Formula & Space group & Case & Functional & Remark & Number of broken bonds per unit area [per nm²] & Longitudinal stiffness coefficient C_nnnn along the plane normal n [GPa] \\
\hline
CHf & Fm-3m & cleavage fracture on (111) planes, cleaved between atomic layers 1.34 Å apart, one surface Hf-terminated and the other C-terminated & r2SCAN & - & 32.2 & 502 \\
SiO2 & P3121 & cleavage on the (01-12) plane, α-quartz structure, cut between atomic planes 0.23 Å apart, with O outermost on one side and Si on the other & r2SCAN & the indices depend on the axes' setting, which may be turned 180° about c from the usual one & 8.1 & 125 \\
AlIr & Pm-3m & cleavage fracture on (111) planes, cleaved between atomic layers 0.86 Å apart, one surface Al-terminated and the other Ir-terminated & r2SCAN & - & 77.4 & 439 \\